Calculated properties

monoclinic CeScCdH₇ in Pm by r2SCAN+rVV10 => enthalpy of formation -0.4 eV atom⁻¹
Ti2SnO6 in P21/c by r2SCAN+rVV10 => enthalpy of formation -2.9 eV atom⁻¹
RaBaCaIrO6 in F-43m, (110) surface by r2SCAN => E_surf 1.1 J/m²
monoclinic Li₄Ni₃Sn₃Nb₂O₁₆ in Cm by r2SCAN+DMFT at 600 K, paramagnetic => largest instantaneous local magnetic moment along one axis from DMFT 1.91 Bohr magnetons, largest long-time local moment (z component, paramagnetic DMFT) 1.87 Bohr magnetons, calculated energy gap of the paramagnetic state from dynamical mean-field theory 3.0 eV
monoclinic caesium metaphosphate in P2₁/c by r2SCAN => calculated derivative of the energy gap with respect to ln V -4.94 eV, hydrostatic pressure coefficient of E_g 183.3 meV per GPa, calculated hydrostatic deformation potential of the lowest direct gap (dE_g^dir/dlnV) -5.05 eV
Fe2SBr2 in C2 by r2SCAN+rVV10 => cell volume per atom 25 Å3/atom
rhombohedral GaCrMoTe₄ in R3m by r2SCAN+rVV10 => enthalpy of formation -0.3 eV atom⁻¹
rhombohedral Th₃P₂N₂ in R3̄m by r2SCAN, at 300 K with vibrations => r2SCAN volume at 300 K including vibrational effects 21.81 Å3/atom
hexagonal trilithium phosphide by r2SCAN => ρ 1.47 g/cm3, E_compound − E_competing phases -114 meV per atom, cohesive energy per atom 2.83 eV atom⁻¹ [observed: density = 1.43 g/cm³ (hexagonal)]
orthorhombic tricalcium dinitride in Pnma by r2SCAN => cell volume per atom 16 Å3/atom
monoclinic LaCuZrN₂ in P2₁/m by r2SCAN => cell volume per atom 14 Å3/atom
Sr2C in Fm-3m by r2SCAN => enthalpy of formation 0.5 eV atom⁻¹
FeTiSnO6 in P21 by r2SCAN+U+rVV10 => ρ 5.16 g/cm3, E_compound − E_competing phases 81 meV per atom
orthorhombic YNi₂C₂ in Cmcm by r2SCAN => cell volume per atom 11 Å3/atom
rhombohedral Lu₄Co₃RuO₁₄ in R3̄m by r2SCAN+U => calculated band-gap energy 0.7 eV
cubic ScAu₂Zn in Fm3̄m by r2SCAN => enthalpy of formation -0.6 eV atom⁻¹
orthorhombic AuTaSe in Pnma by r2SCAN+rVV10 => enthalpy of formation -0.3 eV atom⁻¹
Ta3C2 in R-3m by r2SCAN => bulk modulus K 292 GPa
Sr3CdFe4O12 in I4/mmm by r2SCAN => bulk modulus K 167 GPa
monoclinic InC₂ in P2₁/c by r2SCAN+rVV10 => enthalpy of formation 0.0 eV atom⁻¹
orthorhombic cobaltic fluoride in Cmmm, bands: r2scan by r2SCAN => bandwidth W of the frontier d states 4.95 eV, largest hopping integral in the frontier d bands 0.501 eV, variation in orbital energy among the frontier d orbitals 2.33 eV
rhombohedral BiAtO₂ in R3̄m by r2SCAN => ρ 8.78 g/cm3, E_compound − E_competing phases 284 meV per atom, N(E_F) 0.24 per eV per atom
GeTaN3 in I-4m2 by r2SCAN (remark: the magnetic order is undecided) => maximum local magnetic moment 0.12 Bohr magnetons, magnetisation μ_0M 0.04 T, modulus of the electron spin polarization P(E_F) 75 %
trigonal NiMnS₂ in P3̄m1 by r2SCAN+rVV10 => maximum local magnetic moment 4.13 Bohr magnetons, magnetisation μ_0M 0.58 T, magnetic energy difference ΔE = E_other − E_FM (lowest-energy other order) 109 meV per magnetic atom